First-principles data

Bi2NiSiS6 in P21/c by r²SCAN+rVV10 → net magnetic moment 0.00 μB/atom
SrZrSi in P2/m by r2SCAN meta-GGA (remark: the magnetic order is undecided) → largest atomic moment 0.06 μB, magnetisation 0.01 T, size of the spin polarisation at Fermi level 2 %